Calculated properties

Ga₂AlSb₃ (#44), uniaxial strain ε = -1% along [100] by GGA-PBEsol → first-shell Al bond distance (max.) 2.670 Å, strain averaged over the two transverse directions 0.244 %
CuAl7 (C2/m), -3.6% biaxial strain in the (001) plane by r2SCAN meta-GGA → first-shell Al bond distance (max.) 2.858 Å, lattice strain Δd/d0 of the (001) planes 3.410 %